Simulation summary

monoclinic HfO2 in No. 14, copper interstitial defect, q = +1, without scattering by free carriers, defect density 1e20 cm^-3, a < b < c setting / r2SCAN + T-matrix and Boltzmann transport (remark: this method missed its lab check on dopants that give free carriers; the defect's scattering is probably a little low; the host's anharmonic force constants fit less well than usual) / κ_ph (∥ a, 300 K): 11.5 W m-1 K-1 / κ_L along b at 300 K: 12.7 W m-1 K-1 / phonon thermal conductivity normal to the (001) plane at 300 K: 9.80 W m-1 K-1
oxygen interstitial close to the amorphous HfO2/amorphous Al2O3 interface, 1.5 Å into the amorphous Al2O3 from interface 1, bonded to 2 O in charge +2 and to 2 Al + 1 Hf in charge -2, E_F at the VBM of amorphous HfO2, vs. O2 molecules / HISS (remark: one site in one model; not converged with the cell's size; not checked against measurements) / formation energy, charge state -1: 3.68 eV / formation energy, charge state -2: 5.30 eV
α-cristobalite SiO2(101) with 4.9 single silanols per nm², band of the bend of OH bonded to Si (mixed with the Si-O stretch of OH bonded to Si; motion of the slab's own bonds; the lower in wavenumber of 2 such; one mode per cell) at the reacting site before the step O-SiMe3* + ZrCl4 → O-ZrCl3* + SiMe3Cl (earlier: SiMe3(NMe2) binds at O-H and loses NMe2 as HNMe2), 1.6 nm² cell / rev-vdW-DF2 (remark: such values missed their lab check in r2SCAN+rVV10) / harmonic vibrational frequency: 866 cm⁻¹
subsurface interstitial H under the Al-terminated γ-TiAl(110) surface, indices of the four-atom cell, 1.5 H atoms/nm², most stable site 2.15 to 5 Å deep / RPBE on rescaled rev-vdW-DF2 geometries (remark: the same calculation in rev-vdW-DF2 missed its lab check on pure metals) / absorption energy of H relative to ½ H2(g) (negative = exothermic): 0.06 eV / energy relative to adsorbed H: 0.43 eV
a-InGaZnO4 (cooling rate 270 K/ps), O atom (bonded to 4 In; to 4 In and 1 Zn without the defect; 3.99 Å from the defect) at an O vacancy with one H 2.1 Å away (charge -1; as H on metal; the missing O was bonded to 1 Ga and 3 Zn; the metals nearest to the vacant site are Ga at 1.7 Å, Zn at 1.8 Å, Zn at 2.0 Å, Zn at 2.6 Å and Zn at 2.7 Å) / LAK on r2SCAN geometries (remark: such values missed their lab check; a learned potential made the glass; it may ionize in a larger cell; metals trap two of the electrons, and in HSE06 such forms are almost never as stable as charge +1; includes a lasting rearrangement of the glass) / C_Q (e²qQ/h) of ¹⁷O: 4.55 MHz
α-Al2O3 in No. 167, magnesium substituting for aluminum neighboring calcium substituting for aluminum, charge -1, spin 1/2, about C1 symmetry, nucleus: O with 4 Al at 1.86 to 1.98 Å, 4.93 Å from the atom with the most spin / HSE06 / ¹⁷O isotropic hyperfine coupling constant: -3.27 MHz / ¹⁷O anisotropic hfi parameter (A∥ − a)/2: -3.28 MHz / C_Q(¹⁷O): 2.31 MHz / EFG asymmetry parameter η: 0.57 / N↑ − N↓ in the atom's Voronoi cell: 0.017 electrons / PAW-sphere s spin population of the atom: 0.001 electrons
SiC in No. 186, Si-site Ge impurity at the basal 90° Shockley partial dislocation with C core, 4H polytype, Burgers vector 1/3⟨1-100⟩, line along ⟨11-20⟩, glide plane (0001), core structure: glide set, with the single-period reconstruction, one defect per 12.3 Å of line / HSE06 on r2SCAN geometries (remark: the same calculation in r2SCAN missed its lab check in Si) / segregation energy to the dislocation for charge state 0, sign chosen so that positive means attraction: 0.26 eV
Ru(0001) slab with an ordered (2×2) overlayer of O adatoms in threefold hcp positions (¼ monolayer), C atom (in C8H20N2Si; bonded to 2 H, N and C; C-N 1.47 Å, C-C 1.52 Å; one of 2 alike) of reacted SiH2(NEt2)2 (split into C8H20N2Si (on O and Ru) and 2 × H (on Ru)), adsorption density 0.57 nm⁻² / r2SCAN on r2SCAN+rVV10 geometries (remark: other products may be lower) / ground-state Bader charge of C: 0.37 e / final-state Bader charge of C, including the core-hole charge: -0.74 e / screening electrons gained by the adsorbate with the core hole (Bader count, which overstates charge transfer): 0.36
water-driven Si-N bond cleavage of Si(NH2)2-NH in cyclic Si(NH2)2NH(SiH2NH)3 (SiNx cluster) in aqueous solution, extra explicit H2O: 3, medium: pure water, mechanism: associative / LC-ωPBE-D3(BJ)/SMD//B3LYP-D4 (remark: this method missed its lab check) / free energy of the pre-reaction complex with respect to the isolated reactants at 25 °C: 11.3 kJ/mol / Gibbs free energy of the first transition state (Si-O bond formation) relative to the separated reactants at 25 °C: 79.2 kJ/mol / free energy of intermediate 1 (adduct) at 25 °C with respect to the separated reactants: -14.6 kJ/mol / ΔG(separated reactants → TS2) at 25 °C (H transfer): 43.4 kJ/mol / ΔG(separated reactants → adduct Int2) at 25 °C: 36.0 kJ/mol / ΔG(INT3, adduct) vs. separated reactants at 25 °C: 15.8 kJ/mol
NiCl2(10-14) surface, ligand transfer Cl* + Sn(acac)2 → acac* + SnCl(acac), which hands acac to a top Ni atom (originally bonded to 5 Cl), surface unit cell of 1.44 nm² / r2SCAN+rVV10 (remark: not checked against measurements; crowded by its periodic images) / initial-state adsorption energy E_ads (negative values indicate binding): -1.56 eV
Ge dangling bond (backed by three Si) with added OH near the interface of SiO2 on relaxed Si0.75Ge0.25(001), in the Si0.75Ge0.25, 0.6 Å away from interface 2 / r2SCAN (remark: one site in one model; shallow levels aren't counted; a lower structure may be missing) / stable charge from the valence band maximum to the conduction band minimum of Si0.75Ge0.25: 0.00 e
excess In atom in non-crystalline LaAlO3, q = 0, average of the lowest-energy sites of the cells / r2SCAN+rVV10 on r2SCAN geometries (remark: not checked against measurements; a learned potential made the glass; charge or spin leaves the guest in some cells) / E_sol (ref. bulk In): 2.24 eV / incorporation energy relative to an isolated In atom: -0.41 eV
indium zinc oxide (amorphous, 1 In per 1 Zn), In atom (with a share of the trapped electrons; neighbours O at 2.23, 2.27, 2.29 and 2.31 Å; nearest metal Zn at 2.93 Å; 1.93 Å from the defect) at an O vacancy with one H 2.3 Å away (charge -1; as H on metal; the missing O was bonded to 1 In and 3 Zn; the metals nearest to the vacant site are In at 1.9 Å, Zn at 2.0 Å, Zn at 2.2 Å, Zn at 2.2 Å and In at 3.0 Å) / r2SCAN (remark: a learned potential made the glass; it may ionize in a larger cell; metals trap two of the electrons, and in HSE06 such forms are almost never as stable as charge +1) / change in atomic-sphere s occupancy Δn_s (same atom, with the defect minus without): 0.16
amorphous oxide with a metal composition of In:Ga:Zn = 10:1:1, O atom (bonded to 3 In and 1 Ga; 3.97 Å from the defect) at an O vacancy (charge +2; the missing O was bonded to 2 In and 1 Ga; nearest metals Ga at 1.3 Å, In at 2.4 Å, In at 2.5 Å, Zn at 2.9 Å and In at 3.3 Å) / LAK on r2SCAN geometries (remark: such values missed their lab check; a learned potential made the glass; includes a lasting rearrangement of the glass) / C_Q (e²qQ/h) of ¹⁷O: 1.84 MHz
the aqueous equilibrium [La(SO4)(H2O)8]⁺ ⇌ [La(SO4)(OH)(H2O)6] + H2O + H⁺, ligand, in any protonation state: sulfate / ωB97M-V/C-PCM//B3LYP-D4 with no outer waters and a literature proton hydration energy (remark: the same calculation in ωB97M-V/SMD missed its lab check) / acidity constant pK_a at 25 °C: 10.7
aqueous-phase attack of the H2F3⁻ ion that cleaves the Si–N bond of Si(NH2)(OH)2-NH2 (a cluster representing silicon nitride), plus 3 explicit H2O, etchant conc. 1 M, proceeding associatively / ωB97M-V/C-PCM//B3LYP-D4 (remark: this method missed its lab check; the change with temperature is unreliable; ωB97M-V's Si-N barriers are far below those from measured etch rates) / common logarithm of the transition-state theory (TST) rate per bond per second in 1 molar etchant at 80 °C: 7.4
C in No. 227, monovacancy neighboring silicon at a substitutional site, total spin moment of 1 μB in the +1 charge state and 2 μB in the 0 charge state / HSE06 / (+/0) charge transition level above the VBM: 0.08 eV / (+/0) charge transition level below the CBM: 5.21 eV
h-BN-like AlN with 6.25% Si and 2.08% compensating vacancies on the cation sublattice, constrained to be planar, lattice-matched in plane to wurtzite (0001), biaxially strained by 0%, one SQS supercell (Al44Si3N48) / LDA (remark: not checked against measurements) / ΔE relative to the wurtzite film: 376.9 meV per formula unit
Mo substituted for one N atom 4.8 Å below the N-terminated ε-TaN(10-11) surface, structural relaxation displaces molybdenum from the site / RPBE on rescaled rev-vdW-DF2 geometries (remark: the same calculation in rev-vdW-DF2 missed its lab check on pure metals; metastable, as a structure with a displaced host atom lies over 1 eV lower) / Mo-for-N substitution energy vs. solid Mo (Mo source) and NH3(g) less 3/2 H2 (N sink): 8.18 eV
amorphous oxide with a metal composition of In:Ga:Zn = 4:1:1, Zn atom (with a share of the trapped electrons; neighbours O at 1.98, 2.04 and 2.05 Å; nearest metal Ga at 2.44 Å; 3.76 Å from the defect) at interstitial H (charge -1; as a hydroxyl; nearest metals Zn at 2.4 Å, In at 2.7 Å, In at 3.1 Å, Ga at 3.1 Å and Ga at 3.2 Å) / r2SCAN (remark: not checked against measurements; a learned potential made the glass; it may ionize in a larger cell; metals trap two of the electrons, and in HSE06 such forms are almost never as stable as charge +1; includes a lasting rearrangement of the glass; without the cell's charged background, about 0.2 eV higher per unit of positive charge; with the core hole its sign may differ) / initial-state Zn 1s core-level binding energy shift relative to the Zn average in the defect-free film: 0.49 eV / initial-state contribution to the Zn 1s binding energy shift, referenced to the same atom with no defect present: 0.69 eV
elementary step MoO2I2* + Al* ⟶ MoO2I* + AlI* on Al-precovered Mo(110) at 14.3 Al per nm², 1.12 nm² surface supercell / harmonic transition-state theory on optB88-vdW//rev-vdW-DF2 (remark: the same calculation in rev-vdW-DF2 missed its lab check on clean surfaces' barriers; it may split as it lands; only an estimate, as no saddle converged; may be too fast, as any rise to the separated fragments isn't counted) / log10 of the forward rate constant in s⁻¹ at 200 °C, per site at unit coverages: 6.4 / log10 of the forward rate constant in s⁻¹ at 300 °C, per site at unit coverages: 7.5 / log10 of the forward rate constant in s⁻¹ at 400 °C, per site at unit coverages: 8.2
the aqueous conversion of [Ce(H3SiO4)2(OH)(H2O)4] (distorted capped trigonal prismatic, doublet, ligand bound by 2 O, protonated at O ×6) to [Ce(H2SiO4)(H3SiO4)(H2O)6] (dodecahedral, doublet, ligand bound by 2 O, protonated at O ×5), balanced by liquid water; ligand, in any protonation state: silicate / r2SCAN-D4/SMD//B3LYP-D4 with no outer waters (remark: not checked against measurements; Ce's f orbital was held fixed, which can move it by several kJ/mol) / standard-state Gibbs free energy change (25 °C): 9.0 kJ/mol
the gas-phase abstraction Nb(CH3)3Cl2 + OH → Nb(CH2)(CH3)2Cl2 + H2O / ωB97X-D3(BJ) (remark: a species has a lower, rearranged form) / ΔS of reaction at 1 bar and 298 K: 18.7 J/(mol K) / ΣZPE(products) − ΣZPE(reactants): -0.6 kJ/mol
Pt in No. 225, (11 -1 1) surface plane, stepped surface with (100) terraces, unreconstructed / RPBE on rescaled PBEsol geometries (remark: not checked against measurements) / surface formation energy: 1.59 J m-2